DFT results

Within RPBE//r²SCAN+rVV10, the reaction SnH2* → Sn* + H2(g) (elimination from an adsorbed fragment; the group's H leaves with one of its own H atoms) bridging neighbouring atoms of two dimers in one row (Ge and Ge) on Ge-monolayer-covered Si(001)-(2×1), H-terminated except at the reaction site (lateral cell area of 2.36 nm²) (remark: not checked against measurements) is found to have an activation energy of 1.49 eV and a reverse barrier height with respect to the products in their adsorbed state of 1.30 eV.
Within rev-vdW-DF2//r²SCAN+rVV10, the reaction H* + H* → H2(g) (recombinative desorption) at neighbouring atoms of two dimers in one row (Si-H and Si-H) on hydrogen-terminated Si(001)-2×1 surface, in-plane strain +1.5% (positive = tensile) (lateral cell area of 2.44 nm²) (remark: r2SCAN+rVV10 missed its lab check on barriers) is found to have an activation energy of 2.09 eV, a reverse barrier height with respect to the products in their adsorbed state of -0.07 eV and an E$_a$,overall incl. desorption (largest energy increase from any state to a later one) of 2.22 eV.
The reaction O-H* + Hf(MeCp)2Me(OMe) → O-Hf(MeCp)2(OMe)* + CH4 (Hf(MeCp)2Me(OMe) = methoxo(methyl)bis(methylcyclopentadienyl)hafnium) on amorphous SiO2 with 4.1 OH per nm² (1.45 nm² cell) was studied in HSE06-D3(BJ)//r²SCAN+rVV10 (remark: r2SCAN+rVV10 missed its lab check on barriers; a lower path may exist; one patch of a glass that a learned potential made; the reference surface relaxed to a lower form; the slab has a lower form), where its activation barrier relative to the adsorbed state equals 0.91 eV and its E$_{TS}$ relative to the separated reactants equals -0.80 eV.
The reaction Ru(dmbd)(CO)3 → Ru(dmbd)(CO)2* + CO (Ru(dmbd)(CO)3 = tricarbonyl(2,3-dimethylbutadiene)ruthenium) on amorphous Al$_2$O$_3$ with 7.2 OH/nm² (slab cell with a surface area of 1.11 nm²) was studied in optB88-vdW//r²SCAN+rVV10 (remark: r2SCAN+rVV10 missed its lab check on barriers; one patch of a glass that a learned potential made; the slab has a lower form), where its activation barrier relative to the adsorbed state equals 1.52 eV and its E$_{TS}$ relative to the separated reactants equals 0.39 eV.
The reaction NH2* + butanal → N=C4H8* + H2O on amorphous Si$_3$N$_4$, surface groups: 4.3 NH$_2$/nm² + 4.3 NH/nm² (slab cell with a surface area of 1.16 nm²) was studied in ωB97M-V//r²SCAN+rVV10 (remark: r2SCAN+rVV10 missed its lab check on barriers; its edge-sharing tetrahedra may be unusually reactive; one patch of a glass that a learned potential made; the slab has a lower form), where its activation barrier relative to the adsorbed state equals 1.70 eV and its E$_{TS}$ relative to the separated reactants equals 0.95 eV.
Within r²SCAN+rVV10, the reaction O-Hf(NEtMe)3* + H2O → O-Hf(NEtMe)2(OH)* + HNEtMe (co-reactant's ligand exchange; following O-H* + Hf(NEtMe)4 → O-Hf(NEtMe)3* + HNEtMe; the grafted Hf is bonded to two O of the surface) on hydroxylated m-HfO$_2$($\bar{1}$11), OH_t = 2.3 nm⁻² and OH_br = 2.3 nm⁻² (t = terminal, br = bridging) (lateral cell area of 1.31 nm²) (remark: this method missed its lab check on barriers; a higher saddle may lie on the way; the barrier may be largely the molecule's release from another site) is found to have an E$_a$ from the adsorbed state of 1.23 eV, an E$_{TS}$ relative to separated reactants of -0.11 eV and a reverse barrier height with respect to the products in their adsorbed state of 0.71 eV.
The reaction C11H19O2* + H2O → Hthd + OH* at a full inhibitor layer of 2,2,6,6-tetramethyl-3,5-heptanedione (enol) (bound by Hthd → C11H19O2* + ½ H2; 1.3 per nm²) on clean Cu(111) (slab cell with a surface area of 1.48 nm²) was studied in rev-vdW-DF2//r²SCAN+rVV10 (remark: r2SCAN+rVV10 missed its lab check on layers' densities and losses; includes a rearrangement of the surface), where its activation barrier relative to the adsorbed state equals 0.35 eV.
Within r²SCAN+rVV10, the reaction SiH4 → SiH3* + H* (dissociative adsorption) on clean W(110) (lateral cell area of 1.13 nm²) (remark: this method missed its lab check on barriers) is found to have an E$_a$ from the adsorbed state of 0.02 eV, an E$_{TS}$ relative to separated reactants of -3.12 eV and a barrier for the reverse reaction of 0.40 eV.
The reaction Si-H* + Hf(NMe2)4 → Si-NMe2* + HfH(NMe2)3 (Hf(NMe2)4 = tetrakis(dimethylamido)hafnium) on 4H-SiC(0001) surface with each outermost Si atom capped by a single H (slab cell with a surface area of 0.98 nm²) was studied in ωB97M-V//r²SCAN+rVV10 (remark: r2SCAN+rVV10 missed its lab check on barriers; on the hexagonally stacked one of this polytype's two terraces), where its activation barrier relative to the adsorbed state equals 1.98 eV and its E$_{TS}$ relative to the separated reactants equals 1.24 eV.
Within HSE06-D3(BJ)//r²SCAN+rVV10, the ligand transfer F* + TiCl4 → Cl* + TiFCl3, which hands Cl to a top Al atom (originally bonded to 5 F) on α-AlF$_3$ (11$\bar{2}$0) surface (A = 1.39 nm² per surface cell) (remark: r2SCAN+rVV10 missed its lab check on barriers; a higher saddle may lie on the way; a ligand has nearly transferred in the adsorbed state; a lower path may exist) is found to have an E$_a$ from the adsorbed state of 0.48 eV.